Calculated properties

Crystal, Symmetry, System, Theory, Remark, Result
single Mo adatom on one pseudomorphic layer of Ru grown on Ta(110), -, -, r2SCAN+rVV10, "not checked against measurements; the adatom is metastable, as it's lower once it enters or rearranges the surface; it may sink or react before it hops; the slab's magnetism may be an artefact; the clean slab's structure differs between functionals; the added element's arrangement is assumed", adatom–substrate atom exchange barrier 0.596 eV
Cu, "Fm3̄m, #225", "randomly distributed substitutional W on Cu sites, mean over directions with stationary atoms, 2.9 defects for every 100 sites of the host lattice", LDA + Kubo-Greenwood on PBEsol geometries, "over 15% unsure, as the sampled cells differ", ρ_res 41.6 uOhm cm; ρ_res/c (c = defect concentration) 14 μΩ cm per % of sites
amorphous indium-gallium oxide (3:1 In:Ga), -, "In atom (bonded to 6 O; to 5 O without the defect; 3.59 Å from the defect) at an O vacancy holding one H (charge +1; as H on metal; the missing O was bonded to 4 In; nearest metals In at 1.9 Å, In at 2.3 Å, In at 2.6 Å, In at 2.8 Å and In at 3.3 Å)", HSE06 on r2SCAN geometries, "such values missed their lab check, which had only other elements; a learned potential made the glass", ¹¹⁵In quadrupole coupling C_Q (eQV_zz/h) 247 MHz
GaS monolayer supported on a polar α-In₂Se₃-like Ga₂Te₃ monolayer, -, "30°-twisted 2×2-on-√3×√3 heterostructure, misfit strain in the polar layer, its tetrahedral side in contact, its dipole directed toward GaS", optB86b-vdW, not checked against measurements, CBM offset ΔE_CBM of GaS referenced to the polar layer 0.460 eV; GaS conduction band edge position versus the vacuum level outside the polar layer's bottom surface -4.627 eV
a Si dangling bond (backed by three O) with added F near the interface of SiO2 on Si(001) under 1.5% biaxial tension, -, 3.6 Å into the amorphous SiO2 from interface 2, hybrid DFT (HSE06), "one site in one model; the site was built around H, so may be tight; a lower structure may be missing; not checked against measurements", "passivation energy relative to F₂ molecules (negative if exothermic) with the Fermi level at Si midgap -6.16 eV; energy change on passivation by HF, giving off 1/2 H₂, with the Fermi level at the centre of the silicon band gap (negative if energy is released) -3.25 eV"
(0001)-oriented β-Si₃N₄ covered by NH₂ and NH species at respective areal densities of 6.0 and 6.0 per nm², -, "etch step (*N)2(*NH)SiBr + HF(g) → (*N)2SiBrF···*NH2 (HF adding across the Si-N back bond (to *NH)), simulation box with 1.50 nm² in-plane area", r2SCAN+rVV10, not checked against measurements, energy change on adsorption of the intact reactant (negative if bound) -0.82 eV
the second transition state in the aqueous cleavage of the Si-N bond of Si(NHSiH3)2(NH2)-NHSiH3 (a cluster model of silicon nitride) by HF2⁻ with NH4⁺, -, "3 further explicit waters, etchant at 1 mol/L, its parts already together, associative path; at this point: H transfer", ωB97M-V/SMD//B3LYP-D4, -, Si(central)–N(leaving) Wiberg index 0.60; IAO-derived charge of the silicon center 1.75 e; net atomic charge of the leaving N from IAO population analysis -1.04 e
structurally rearranged OH-functionalized amorphous Ta₂O₅ that has adsorbed 1.6 HCl molecules per square nanometer, -, "removal of one surface atom as H2O(g), periodic surface cell, 1.27 nm² in area", HSE06//r2SCAN+rVV10, not checked against measurements; an upper bound; one patch of a glass that a learned potential made; the starting surface has a lower form, "E_rem, lowest value among the sites found, any ligands sourced from the surface 0.61 eV"
splitting of adsorbed Rh(acac)(CO) into Rh(acac)* and CO* on the (100) surface of rhodium, -, acac: acetylacetonate, rev-vdW-DF2, this method puts whole depositions too far uphill, reaction energy for separately adsorbed reactants and products 0.16 eV
h-BN, -, "O–N complex (O_N–N_B), at the measured lattice, charge 0, Cs symmetry, atom: the defect's N, with 2 N as neighbours", DFT (r2SCAN), -, ∠N–N–N 115 °
pristine Co(0001), -, "Cl atom (bonded to 3 Co of the surface) of the adsorbed product of the step SiCl4 → SiCl3* + Cl*, adsorption density 1.19 nm⁻²", RPBE ΔSCF on r2SCAN+rVV10 geometries, not checked against measurements; the product may have lower forms, "Cl 2p3/2 BE shift (after adding the work function of the surface without adsorbates, reference: Cl attached to Si in SiCl₄ vapor) -3.18 eV"
monoclinic Ga₂O₃, -, "vanadium on the Ga site, direction-averaged, octahedral Ga position, defect charge +2, carrier scattering of phonons omitted", HSE06 (partly with r2SCAN force constants) + T-matrix and Boltzmann transport, the same calculation in r2SCAN missed its lab check on dopants that give free carriers; the defect's scattering is probably a little low; the change in the bonds probably reaches beyond the atoms calculated, phonon thermal conductivity at 300 K and a defect density of 1 × 10¹⁷ cm⁻³ 16.2 W/m-K; lattice thermal conductivity at 300 K for a defect concentration of 1 × 10¹⁸ cm⁻³ 16.2 W/m-K; phonon thermal conductivity at 300 K and a defect density of 1 × 10¹⁹ cm⁻³ 15.7 W/m-K; lattice thermal conductivity at 300 K for a defect concentration of 1 × 10²⁰ cm⁻³ 12.9 W/m-K; phononic thermal conductivity at 300 K with 1 × 10²¹ defects per cubic centimetre 7.08 W/m-K
bare Ru(0001) surface, -, "band of the rock of CH3 bonded to C (mixed with the twist of CH2 bonded to C and Zn; wag of CH2 bonded to C and Zn; the 4th highest in wavenumber of 4 such; 2 modes per cell) at the reacting site after the step ZnEt2 → ZnEt* + Et*, computational cell 1.0 nm² in area", DFT (PBEsol), such values missed their lab check in r2SCAN+rVV10; the product may have lower forms, harmonic band position averaged over modes with intensities as weights 900 cm^-1
diamond-cubic Ge, -, "H–Si complex (Hᵢ–Si_Ge), lowest-energy configuration for each charge state", hybrid DFT (HSE06), -, "ΔE_form at ε_vol = -1.5% (hydrostatic), q = +1, E_F at VBM 64 meV; ΔE_form at ε_vol = +1.5% (hydrostatic), q = +1, E_F at VBM -61 meV; formation energy relative to the unstrained crystal at -2% biaxial strain in the (001) plane, most stable orientation, defect charge +1, Fermi energy at the valence band edge 208 meV; formation energy relative to the unstrained crystal at +2% biaxial strain in the (001) plane, most stable orientation, defect charge +1, Fermi energy at the valence band edge 69 meV; E_form(ε = -1%) − E_form(ε = 0), uniaxial σ ∥ [110], q = +1, E_F = E_V, lowest-energy orientation 79 meV; E_form(ε = +1%) − E_form(ε = 0), uniaxial σ ∥ [110], q = +1, E_F = E_V, lowest-energy orientation 1 meV"
Al₃GaP₄, "P4̄3m, #215", "Pb on the Al site, ordered alloy", DD-RSH-CAM, a lower state may be missing; a charge may not be stable; a further charge may be stable; this method missed its lab check, lowest charge state that is stable -1 e
atomic H adsorbed on Si-terminated CoSi2(111) precovered with 2.7 (Cp) per nm², -, slab area 1.49 × 10⁻¹⁴ cm² per cell, r2SCAN+rVV10//rev-vdW-DF2, the same calculation in rev-vdW-DF2 missed its lab check on clean surfaces; the search may have missed a lower arrangement of the layer; the clean surface's cell may differ in width, adsorption energy difference from the bare surface (positive if weaker) -0.02 eV
zincblende GaP, "F4̄3m, #216", "vacancy–N complex (V_Ga–N_P), charge -2, spin 1/2, about C1 symmetry, nucleus: Ga with 4 P at 2.37 to 2.41 Å, 5.58 Å from the atom with the most spin", hybrid DFT (HSE06), -, Voronoi spin population of the atom 0.028 electrons; s-orbital spin population in the atom's PAW sphere 0.003 electrons; spin-up minus spin-down p occupation in the atom's PAW sphere 0.017 electrons; d-orbital spin population in the atom's PAW sphere 0.006 electrons
rutile O₂Sn, "P4₂/mnm, #136", "N–F complex (N_O–F_O), charge state 0, C_2v symmetry", HSE06 at r2SCAN's lattice, -, average distance between the defect N atom and 3 neighboring Sn atoms 2.003 Å; defect bond length d_F-Sn (shortest) 2.116 Å
NNb, "P6̄m2, #187", "K diffusion by exchange with a vacancy, occupying the Nb lattice site, associated with a missing Nb atom", RPBE on r2SCAN geometries, not checked against measurements; a structure wasn't relaxed in its final electronic state, solute–vacancy binding energy (positive = attractive) 0.82 eV
m-HfO₂, -, "N–Ti complex (Nᵢ–Ti_Hf), total spin moment of 0 μB in the +3 charge state and 1 μB in the +2 charge state, with a metastable structure in the +2 charge state", hybrid DFT (HSE06), it has rearranged away from the named sites; such values missed their lab check, full width at half maximum of the emission band at 0 K for electron capture at charge +3 0.56 eV
antipolar o-Hf₀.₅Zr₀.₅O₂ (Pbca) with 6.25% Ba cation substitution compensated by 3.12% vacancies on the O sublattice, -, "coherent with the (001) plane of the polar phase at 0% biaxial strain, in its own most stable orientation, one SQS supercell (Hf₁₅Zr₁₅Ba₂O₆₂)", r2SCAN+rVV10, -, "effective number of nearest neighbors of Ba 7.2; d_mean(Ba), bond length 2.637 Å; effective number of nearest neighbors of Hf 6.6; d_mean(Hf), bond length 2.128 Å; effective number of nearest neighbors of Zr 6.5; d_mean(Zr), bond length 2.144 Å"
"amorphous mixed oxide of indium, gallium and zinc in the atomic proportions 5:1:3", -, "O atom (neighbours Ga at 1.88 Å (which has 3 O), In at 2.05 Å (5 O), In at 2.18 Å (6 O); 2.96 Å from the defect) at an O vacancy (charge 0; the missing O was bonded to 1 In, 1 Ga and 1 Zn; nearest metals Ga at 1.4 Å, Zn at 1.6 Å, In at 2.1 Å, Zn at 3.3 Å and Zn at 3.4 Å)", LAK with a full core hole on r2SCAN geometries, such values missed their lab check; a learned potential made the glass, chemical shift of the O K absorption edge onset vs. the same atom with the defect absent -0.48 eV; shift in the center of gravity of the O K-edge absorption relative to the same atom without the defect 0.10 eV
the reaction Ir(C2H4)2(acac)* → Ir(CH3C(O)CC(CH3)O)(C2H4)2* + H* on Ir(211) precovered with 6.6 CH3 per nm², -, "1.82 nm² cell, acac: acetylacetonate", optB88-vdW//rev-vdW-DF2, "the same calculation in rev-vdW-DF2 missed its lab check on clean surfaces' barriers; the barrier may be far too high, as the path may not begin at the reactant's lowest pose; DFT didn't follow the whole path; it binds differently on the clean surface", "transition-state energy relative to that on the clean surface, both referenced to the gas phase 3.04 eV"
Al₃N₄Y, "Cm, #8", "Cd on the Al site, chemically ordered alloy, 2a site, 4 N neighbors, mean bond length 1.96 Å", DFT (r2SCAN), -, "minimum Cd–N interatomic distance in charge state 0 2.22 Å; Δr(Cd) from the lattice site, q = 0 0.12 Å; minimum Cd–N interatomic distance in charge state -1 2.25 Å; Δr(Cd) from the lattice site, q = -1 0.07 Å"
the aqueous equilibrium [Cr(C2H8N2)(H2O)4]³⁺ ⇌ [Cr(C2H8N2)(OH)(H2O)3]²⁺ + H⁺, -, "ligand, in any protonation state: ethylenediamine", PBE0-D3(BJ)/SMD//B3LYP-D4 with 12 explicit outer waters, the same calculation in ωB97M-V/SMD missed its lab check; the method's mean absolute error on like measurements is 2.2 log units, acidity constant pK_a at 25 °C 0.8
subsurface phosphorus occupying an interstitial position in Mo(100), -, "1.3 P atoms/nm², lowest-energy site 2.15–4.3 Å below the surface", rev-vdW-DF2, this method missed its lab check on pure metals, "phosphorus absorption energy (gas reference: PH₃ minus 3/2 H₂, negative for exothermic uptake) 3.07 eV; energy difference ΔE with respect to P at the surface adsorption site 6.47 eV"
gas-phase dissociative electron attachment e⁻ + YEt2(OH) → YEt2 + OH⁻, -, -, r2SCAN-D4//ωB97X-D3(BJ), not checked against measurements, thermochemical threshold at 0 K 3.77 eV
"amorphous mixed oxide of indium, gallium and zinc in the atomic proportions 3:2:1", -, "In atom (bonded to 5 O; 2.74 Å from the defect) at interstitial H (charge -1; as a hydroxyl; nearest metals Zn at 2.4 Å, Zn at 2.6 Å, Ga at 2.7 Å, In at 2.7 Å and In at 3.0 Å)", HSE06 on r2SCAN geometries, "such values missed their lab check, which had only other elements; a learned potential made the glass; metals trap two of the electrons, and in HSE06 such forms are almost never as stable as charge +1; includes a lasting rearrangement of the glass; the sign means little, as η is near 1", ¹¹⁵In quadrupole coupling C_Q (eQV_zz/h) -114 MHz
"InAs:Hg (F-43m, [Hg] = 1.1×10²¹ cm⁻³, 6.25% of the In sublattice)", -, "periodically repeated neutral impurity, at the pure host's r2SCAN+rVV10 lattice constants, SOC not included", HSE06 on r2SCAN geometries, this method missed its lab check, optical band gap widening 0.447 eV; hole optical mass 0.466 mₑ; unscreened free-carrier plasma energy 1.81 eV
bixbyite In₂O₃, -, "Cd on the In site, charge +1, spin 1, on the In site with 6 O at a mean 2.19 Å, about C2 symmetry, nucleus: O with 3 In at 2.19 to 2.29 Å and 1 Cd at 2.36 Å, with the most spin, mean of 2 alike", hybrid DFT (HSE06), "a lower, rearranged state exists", smallest-magnitude principal value of the ¹⁷O hyperfine tensor 29.3 MHz; oxygen-17 hyperfine interaction tensor eigenvalue with the middle absolute value 29.5 MHz; largest-magnitude principal value of the ¹⁷O hyperfine tensor -117 MHz; core correction A_1c to the ¹⁷O Fermi-contact hyperfine coupling 42.6 MHz
wet-etch step in which HF in water breaks the Sn-O bond of the SnO₂ cluster model Sn(OH)₂F-OSn(OH)₃, -, "plus 3 explicit H2O, etchant conc. 1 M, route beginning with attachment of the incoming group to the metal", ωB97M-V/SMD//B3LYP-D4, "this method missed its lab check; the metal has fewer neighbors than in many solids, so may react far more easily than its film; the metal may hold too few waters; ωB97M-V's barriers on metals are below measured ones; forms with a further bridge, which can be much lower, were left out", gas-phase electronic energy component of the Gibbs free energy of activation at 25 °C 58.4 kJ/mol; continuum solvation correction ΔΔG_solv to the free-energy barrier at 25 °C -4.0 kJ/mol; ΔZPE term of the free-energy barrier ΔG‡ at 25 °C -0.6 kJ/mol; thermal enthalpy contribution to the Gibbs free energy of activation at 25 °C -1.3 kJ/mol; −TΔ‡S (25 °C) 1.6 kJ/mol
decomposition of Al(CH₃)₂Cl* to Al(CH₃)₂* + Cl* on Al/Co-terminated CoAl(110) preloaded with 6.6 Cl/nm², -, slab area 0.91 × 10⁻¹⁴ cm² per cell, r2SCAN+rVV10//rev-vdW-DF2, "the same calculation in rev-vdW-DF2 missed its lab check on clean surfaces' barriers; the energy of spin polarization is rev-vdW-DF2's; an adsorbed state may be short-lived; the program warned about an electronic state; the layer rearranges into a higher form than its reference, and a lower one may exist; no saddle, and the path may rise further; the slab's lower magnetic state isn't used", "top of the proposed energy profile, referenced to the adsorbed reactant 0.58 eV"